We ran PBEsol on r2SCAN+rVV10 geometries on an M-phase (P21/c) Hf<sub>0.5</sub>Zr<sub>0.5</sub>O<sub>2</sub> (-111) film with 6 layers of metal ions and vacuum on both sides (Hf and Zr in alternate planes, with 2 H2O taken up on each face, doped with 1 La for Hf and 1 interstitial H per 44 Å² cell, dopants in the middle layers) (remark: not checked against measurements) and found that its solution energy (taking up hexagonal La2O3 and H2O and giving off monoclinic HfO2) is 0.739 eV per La.